First-principles data

crystal, symmetry, theory, result
SrPtRuO6 (strontium platinum ruthenium oxide), P312, r2SCAN meta-GGA, magnetic moment 0.2 μB per atom
AgCuSe2 (silver copper selenide), C2/m, r2SCAN meta-GGA, reflectance (450 nm) 46 %; reflectance (550 nm) 50 %; reflectance (633 nm) 55 %; reflectance (650 nm) 56 %
triuranium octoxide (U3O8), Ama2, r²SCAN+U shifted to the HSE06 gap, refractive index at 589 nm (along a) 2.28; refractive index at 589 nm (along b) 2.26; refractive index at 589 nm (along c) 2.35
Ba3CaPt, P41, r2SCAN meta-GGA, nearest neighbours (Ca–Pt) 2.84 Å; nearest neighbours (Ba–Pt) 3.04 Å